First-principles data

When AlCrP₂O₂N₄ [No. 8] (temperature: 300, grain: 20) is calculated with Boltzmann equation in r2SCAN (remark: without scattering by spins), the average lattice thermal conductivity at 300 K from the Boltzmann transport equation with r2SCAN is 64.48 W/m·K, the smallest eigenvalue of the κ_L tensor at 300 K (r2SCAN-BTE) is 39.47 W/m·K, the κ_L,max/κ_L,min at 300 K (r2SCAN, BTE) is 2.30 and the average lattice thermal conductivity at 300 K for a grain size of 20 nm (r2SCAN) is 13.5 W/m·K.
When LiTi₈C₇O₂ [No. 164] is calculated with DFT (r2SCAN), the net magnetic moment μ is 0.00 μ_B/atom.
We ran DFT (r2SCAN) on Ac2BeO4 [Pnma] and found that its formation energy per atom is -3.42 eV per atom.
We ran AMSET without the carriers' screening of phonons (r2SCAN's bands fitted to HSE06's, with spin-orbit coupling) on SrPt2As2 [P21/c] (temperature: 600, bands: hse06, carriers: electrons, doping: 19) and found that its n-type carrier mobility at 600 K computed with AMSET is 67 cm² V⁻¹ s⁻¹, its μ_e (AMSET, 600 K, second-best axis) is 69 cm² V⁻¹ s⁻¹, its relative contribution of polar optical phonons to electron scattering in the pure crystal at 600 K is 97 %, its 1/τ_POP (electrons, pure crystal, 600 K) is 60.7 per ps, its μ_e (n = 10¹⁹ cm⁻³, 600 K, AMSET) is 60 cm² V⁻¹ s⁻¹ and its AMSET n-type conductivity at 600 K for n = 10¹⁹ cm⁻³ is 96 S/cm.
When CrB₄O₆N [No. 186] is calculated with r2SCAN+U, the shear elastic modulus is 182 GPa and the elastic modulus (E) is 447 GPa.
We ran Slack's formula on r2SCAN+U's elastic constants on LiWOF₄ [No. 85] and found that its lattice thermal conductivity at 300 K from the Slack model is 1.5 W/m·K.
When Th₃As₄ [No. 220] (temperature: 600, bands: hse06, carriers: electrons, doping: 19) is calculated with strained cells' levels (r2SCAN, without spin-orbit coupling), the conduction-band deformation potential is 3.5 eV.
We ran DFT (PBEsol) on Hf4ZrAl3C7 [P3m1] and found that its electrical resistivity due to phonon scattering at 300 K along the least resistive direction, with spin-orbit interaction is 15.97 μΩ cm, its resistivity anisotropy ρ_max/ρ_min with SOC is 19.39, its Ziman resistivity ρ_e-ph at T = 77 K with spin-orbit coupling (SOC) is 2.07 μΩ cm, its phonon-limited temperature coefficient of resistivity α (300 K, SOC included) is 0.479 % per K, its Drude relaxation time at 300 K with spin-orbit coupling is 25.0 fs and its PBEsol plasma energy including spin-orbit coupling is 2.89 eV.
We ran HSE06+D3 on SnS₂ [No. 122] and found that its cell volume per atom is 25.8 Å³/atom.
When the (1-10) surface plane of Mg₄P₆N₁₂Te [No. 1] is calculated with DFT (r2SCAN), the γ_surf is 1.22 J/m².
When rutile-type SiO₂ is calculated with DFT (r2SCAN), the crystal density is 4.27 g/cm3, the formation energy with respect to competing phases is 143 meV per atom and the E_coh is 6.33 eV per atom. Experimentally, it has a density of 4.29 g/cm³ (stishovite (rutile structure), 298 K) and a cohesive energy of 1809.7 kJ/mol (stishovite, 298 K, enthalpy of atomisation from thermochemical data).
When half-Heusler HfCoAs is calculated with hybrid DFT (HSE06), the calculated direct band gap is 2.35 eV.
When the (211) surface plane of MoRuGe [No. 216] is calculated with DFT (r2SCAN), the γ_surf is 2.28 J/m².
When PbCu₂O₂ [No. 15] (temperature: 300) is calculated with r2SCAN+U, the r2SCAN+U Boltzmann-transport lattice thermal conductivity κ_l along the highest-κ direction at 300 K is 2.89 W/m·K, the r2SCAN+U BTE mean phonon thermal conductivity at 300 K neglecting phonon-isotope scattering is 2.53 W/m·K, the four-phonon contribution to the total scattering rate of heat-carrying phonons at 300 K (BTE, r2SCAN+U) is 24.2 %, the Λ_50 (r2SCAN+U phonon BTE, 300 K) is 18.0 nm, the a-axis lattice thermal conductivity κ_lat at 300 K (r2SCAN+U, phonon BTE) is 2.80 W/m·K and the lattice contribution to the thermal conductivity along b at 300 K (Peierls–Boltzmann equation, r2SCAN with a Hubbard U correction) is 2.35 W/m·K.
When PdO₂ [No. 227] is calculated with DFT (r2SCAN), the formation energy per atom is -0.42 eV per atom.
We ran Boltzmann equation in PET-MAD, on a structure that the potential relaxed and DFT didn't on MgCd₃S₄ [No. 215] (temperature: 300) and found that its off-diagonal fraction κ_OD/κ_L at 300 K (phonon Boltzmann transport, MLFF) is 2.68 %, its four-phonon scattering fraction for heat-carrying phonons at 300 K (BTE, MLIP) is 21.2 %, its phonon mean free path at which the normalized cumulative κ_L reaches 0.5 (BTE with an MLFF, T = 300 K) is 143.9 nm, its MLIP lattice thermal conductivity in the a direction at 300 K from the phonon BTE is 8.71 W/m·K, its κ_lat along the b axis at 300 K from the phonon Boltzmann equation with a machine-learned potential is 8.71 W/m·K and its lattice thermal conductivity along the c axis at 300 K (BTE, MLIP) is 8.71 W/m·K.